Calculated properties

With r²SCAN+rVV10, we obtain for a neutral Ru antisite on the Cu site in hexagonal RuNi2Cu [#187] (periodic cell with 36 atoms) (remark: doubtful) a net spin moment of the cell of 6.25 μB. With r²SCAN+D3(BJ)-ATM, we obtain for a neutral P vacancy in Cs2GeP2 [Ibam] (30-atom cell) a net spin moment of the cell of 1 μB and a largest spin moment on one atom of 0.163 μB. With r2SCAN meta-GGA, we obtain for Zr substituting for Ti in tetragonal TiWNiCu [#99] (doped with 25% zirconium) (remark: doubtful) a net spin moment of the cell of 1.391 μB and a largest spin moment on one atom of 0.568 μB. Calculations on a neutral As-site vacancy (next to 3 Al and 1 In) in trigonal InAl3P2As2 [#156] (periodic cell with 72 atoms) with HSE06 hybrid DFT (remark: doubtful) yield a net spin moment of the cell of 1 μB. With r²SCAN+rVV10, we obtain for Ge substituting for N (4-fold site) in monoclinic N2H3I3 [#11] (1-in-8 replacement) (remark: doubtful) a net spin moment of the cell of 0.002 μB and a largest spin moment on one atom of 0.000 μB. Calculations on In substituting for Ca (site 1 of 2) in rhombohedral NaCa2AgBr6 [#146] (1-in-6 replacement) with vdW-DF-C09 yield a net spin moment of the cell of 0.999 μB and a largest spin moment on one atom of 0.392 μB. Calculations on P substituting for S in hexagonal CsGdS2 [#194] (1-in-16 replacement) with r2SCAN meta-GGA (remark: doubtful: the run may have ended in a false, metastable or unconverged electronic or spin state) yield a net spin moment of the cell of 57 μB. Calculations on Fe substituting for Ni in NiBiF5 [C2/c] (1 in 4) with PBEsol+U (remark: not the ground state) yield a net spin moment of the cell of 10 μB and a largest spin moment on one atom of 3.683 μB.